Compound & Space group & System & Theory & Remark & Result \\
\hline
trigonal ditantalum nitride & #164 & isolated 0.47 nm thick (01-11) slab, atomic layers: 6, termination: Ta on N (both faces), unrelaxed first interlayer spacing: 0.18 Å, temperature: 300 K, current direction: [2-1-10] & r2SCAN & not checked against measurements & width-normalised Sharvin conductance G_Sh/W 3.50 G₀/nm; conductance per unit cross-section in the ballistic limit 0.579 ×10¹⁵ S/m²; ballistic conductance per unit area normalised by its bulk value 0.823; CRTA conductivity divided by the bulk value at identical τ 0.485 \\
a shorted capacitor of wurtzite GaN (0001) between IrO2-ended SrIrO3(001) electrodes & - & 8 cation planes thick, cubic perovskite SrIrO3 strained to fit the film, single domain & LDA on r2SCAN+rVV10 geometries & the same calculation in HSE06 missed its lab check; an electrode reconstructed; an interface reacted; sensitive to spin; in GaN, electron barriers came out too high and hole barriers too low & Φ_n (P pointing away from the interface) 1.01 eV; electron Schottky barrier height with polarization pointing toward the interface 0.83 eV; hole barrier height for polarization directed away from the interface 0.96 eV; hole SBH at the interface on the head side of the polarization vector 1.14 eV \\
orthorhombic titanium disilicide & #63 & isolated 4.28 nm thick (010) slab, 31-atomic-layer slab, Si-terminated on both sides, unrelaxed spacing of 1.99 Å to the subsurface Ti layer, T = 300 K, transport along [100], projected onto atomic spheres & r2SCAN & - & relative contribution of atomic layer 25 from the top (titanium) to the ballistic conductance 6.3 %; relative contribution of atomic layer 26 from the top (silicon) to the ballistic conductance 1.2 %; relative contribution of atomic layer 27 from the top (titanium) to the ballistic conductance 6.3 %; relative contribution of atomic layer 28 from the top (silicon) to the ballistic conductance 0.5 %; relative contribution of atomic layer 29 from the top (silicon) to the ballistic conductance 0.8 %; relative contribution of atomic layer 30 from the top (titanium) to the ballistic conductance 8.5 % \\
ZnTe & F-43m & Sb on Zn's site, in its lowest form at each charge & DD-r2SCAN & not checked against measurements & relaxation volume ΔV_rel of the +2 charge state, Fermi energy at the valence band edge 31.3 Å3; V_rel (q = +2, E_F = CBM) 65.1 Å3; rate of change of the formation energy with equibiaxial tensile strain in (001), charge +2, Fermi level at the top of the valence band -91 meV/%; formation energy change per unit tensile strain under [110] uniaxial stress, q = +2, E_F at the valence band maximum -45 meV/% \\
α-cristobalite SiO2(101) surface with 4.9 single silanol groups per nm² & - & band of the antisymmetric C-H stretch of CH3 bonded to N (the higher in wavenumber of 2 such; 5 modes per cell) at the reacting site before the step O-Mo(NMe2)3* → O-MoH(NMe2)2* + MeN=CH2 (earlier: Mo(NMe2)4 binds at O-H and loses NMe2 as HNMe2), 1.6 nm² supercell & PBEsol & not checked against measurements; rough, from few k-points & in-plane IR intensity per cell (x + y) 57 km/mol \\
unmodified platinum (111) & - & ordered monolayer of the sulfonic acid C12H26O3S (R-SO3H → RSO3* + ½ H2, R = dodecyl), molecules packed at 5 per nm², 1 to a cell & r2SCAN+rVV10 on rev-vdW-DF2 geometries & not checked against measurements & bare-substrate work function 5.84 eV \\
cubic yttrium oxide & - & zirconium–vacancy defect pair (ZrY–VY), charge -1, spin 1/2, on the Y site with 6 O at a mean 2.28 Å and the Y site with 6 O at a mean 2.28 Å, about C1 symmetry, nucleus: O with 4 Y at 2.26 to 2.32 Å, 2.79 Å from the atom with the most spin & DD-PBE0 on HSE06 geometries & this charge is never the stable one & Fermi contact hyperfine coupling a_iso of ¹⁷O -6.16 MHz; anisotropic ¹⁷O hyperfine coupling constant b (A∥ = a + 2b) -6.79 MHz; ¹⁷O quadrupolar coupling constant C_Q -1.22 MHz; integrated spin magnetization in the atom's Voronoi volume 0.037 electrons \\
monoclinic ZrO2(-111) with a bridging hydroxyl coverage of 4.5 OH/nm² & - & reaction O-Zr(C5H5)(NMe2)2* + O3 → O-Zr(C5H5)(NMe2)(NMeCH2-OOOH)* (oxidant's insertion; following O-H* + ZrCp(NMe2)3 → O-Zr(C5H5)(NMe2)2* + HNMe2; the grafted Zr is bonded to two O of the surface), surface cell area 1.33 nm² & transition-state theory on HSE06-D3(BJ)//r2SCAN+rVV10 & not checked against measurements; a barrierless path may exist; a lower path may exist; a spin crossing wasn't calculated; an electron probably moves on adsorption; one determinant describes ozone poorly; other bonds change too; the surface has already gained unpaired spins & log10[k(100 °C)/s⁻¹], starting from the adsorbed state -0.5; log10[k(200 °C)/s⁻¹], starting from the adsorbed state 2.3; log10[k(300 °C)/s⁻¹], starting from the adsorbed state 4.1; log10[k(400 °C)/s⁻¹], starting from the adsorbed state 5.4 \\
gas-phase reaction Rh(iPr-amd)(chd) + NH3 → Rh(NH2)(chd) + HiPr-amd & - & chd: 1,3-cyclohexadiene, iPr-amd: N,N'-diisopropylacetamidinato & transition-state theory on ωB97M-V//PBE0-D3(BJ) & not checked against measurements; the saddle lies below the separated products; the barrier from the reactants' complex may be much higher & log10(k_obs/s⁻¹) under pseudo-first-order conditions, 100 Pa co-reactant, 300 °C -0.9; log10(k_obs/s⁻¹) under pseudo-first-order conditions, 100 Pa co-reactant, 400 °C 0.6 \\
amorphous InGaZnO_x (In/Ga/Zn molar ratio 5/1/6) & - & O atom (bonded to 1 In and 3 Zn at 1.99 to 2.38 Å), quenched, defect-free, sample ID 7 & r2SCAN with semicore states & such values missed their lab check; a learned potential made the glass; the sign means little, as η is near 1 & NQCC C_Q for ¹⁷O -3.53 MHz \\
Nb4N3 & I4/mmm & Pt migration by the vacancy mechanism, on Nb's site, paired with a vacancy of Nb & RPBE on r2SCAN geometries & not checked against measurements & binding energy of the solute–vacancy pair (positive values mean binding) 0.64 eV \\
TaN & P-6m2 & free-standing 2.94 nm thick (11-20) film, 20 atomic layers & r2SCAN & magnetic here, unlike the bulk, perhaps spuriously & relaxed d_1,2 (top layer = 1) 1.339 Å; relaxed d_2,3 (top layer = 1) 1.495 Å; relaxed d_3,4 (top layer = 1) 1.466 Å \\
gas-phase formation of Pt(CH3O)F5 and HF from PtF6 and CH3OH by protonolysis & - & - & ωB97X-D3(BJ) & - & entropy of the transition state of step 2 in the 2-step triplet path relative to the isolated reactants at 298 K and 1 bar -117.4 J/(mol K); zero-point vibrational energy contribution to the TS enthalpy for step 2 of 2 relative to the separated reactants, triplet path -8.3 kJ/mol \\
ferroelectric orthorhombic (Pca2_1) Hf0.5Zr0.5O2(111) sandwiched between short-circuited Pt(111) electrodes & - & 6 cation planes thick, ordered alloy, fcc Pt strained to fit the film, abrupt single-domain model, polarization counted from cubic fluorite, with La in place of all the outermost cations and 1/2 O removed for each outermost cation at its top interface, polarized away from the top interface, at the interface that the polarization points away from & r2SCAN+rVV10 & not checked against measurements; the film reconstructed here & interface distance d from the film's terminal cations to the electrode's first atomic layer 3.12 Å; corrugation of the electrode plane nearest the film 0.32 Å; electrode Bader charge (half nearest the interface) -0.29 e/nm²; average Bader charge of the film's outermost O atoms -1.15 e; greatest out-of-plane protrusion of the film's O atoms past its interfacial cation layer 1.10 Å \\
bare RuAl(110) surface & - & ordered monolayer of the sulfonic acid C4H10O3S (R-SO3H → RSO3* + ½ H2, R = butyl), molecules packed at 3.19 per nm², 2 to a cell & rev-vdW-DF2 & this kind of calculation missed its lab check; r2SCAN+rVV10's magnetism here may be an artefact; such changes were mostly too negative & work function shift ΔΦ on coating -2.04 eV \\
NH2/NH-terminated β-Si3N4(0001) (6.0 NH2/nm², 6.0 NH/nm²) & - & etch step (*N)2(*NH)SiH + HF(g) → (*N)2SiHF···*NH2 (HF adding across the Si-N back bond (to *NH)), 1.50 nm² supercell & HSE06-D3(BJ)//r2SCAN+rVV10 with a CCSD(T) cluster correction & r2SCAN+rVV10 missed its lab check on barriers; a higher saddle may lie on the way & activation barrier relative to the adsorbed reactants 1.34 eV \\